We ran HSE06, as a correction to r²SCAN+rVV10 on Bi2Ge2Te5(0001) (P-3m1, no. 164) (remark: the crystal distorts in a learned potential) and found that its ionisation energy by HSE06 is 4.63 eV and its electron affinity by HSE06 at the most stable face is 4.02 eV.
When bismuth tungstate(20-1) (C2/m, no. 12) is calculated with HSE06, as a correction to r²SCAN+rVV10, the ionisation energy by HSE06 is 7.37 eV and the electron affinity by HSE06 is 4.14 eV.
When cadmium orthosilicate(111) (Fddd, no. 70) is calculated with HSE06, as a correction to r²SCAN+rVV10, the ionisation energy by HSE06 is 6.23 eV and the electron affinity by HSE06 is 2.98 eV.
We ran HSE06, as a correction to r²SCAN+rVV10 on Cu2K2GeSe4(001) (Ibam, no. 72) and found that its ionisation energy by HSE06 is 2.49 eV and its electron affinity by HSE06 is 0.76 eV.
We ran HSE06, as a correction to r²SCAN+rVV10 on ZnCu2SiTe4(001) (I-42m, no. 121) (remark: about 0.3 eV more on a face of like energy) and found that its ionisation energy by HSE06 is 4.76 eV and its electron affinity by HSE06 at the most stable face is 3.59 eV.
We ran HSE06, as a correction to r²SCAN+rVV10 on Hg3SiO2F6(10-11) (P-3m1, no. 164) (atoms: as cut) and found that its ionisation energy by HSE06 is 7.83 eV and its electron affinity by HSE06 is 4.11 eV.
When zincblende beryllium polonide(110) is calculated with HSE06, as a correction to r²SCAN+rVV10, the ionisation energy by HSE06 is 5.03 eV and the electron affinity by HSE06 at the most stable face is 2.82 eV.
When the (100) surface of rock-salt CrN (Fm-3m) is calculated with HSE06, as a correction to r²SCAN+rVV10 (remark: the crystal distorts in a learned potential), the ionisation energy by HSE06 is 4.54 eV and the electron affinity by HSE06 at the most stable face is 3.07 eV.
When the (001) surface of MgTe2O5 (Pbcn) is calculated with HSE06, as a correction to r²SCAN, the ionisation energy by HSE06 is 5.07 eV and the electron affinity by HSE06 is 1.70 eV.
We ran HSE06, as a correction to r²SCAN+rVV10 on calcium iodide(0001) (P-3m1, no. 164) and found that its ionisation energy by HSE06 is 6.92 eV and its electron affinity by HSE06 at the most stable face is 2.56 eV.
When ZrSr2O4(101) (Pbam, no. 55) is calculated with HSE06, as a correction to r²SCAN, the ionisation energy by HSE06 is 5.31 eV and the electron affinity by HSE06 is 0.20 eV.
We ran HSE06, as a correction to r²SCAN+rVV10 on CdSiAsP(110) (I2_12_12_1, no. 24) and found that its ionisation energy by HSE06 is 5.55 eV and its electron affinity by HSE06 is 3.72 eV.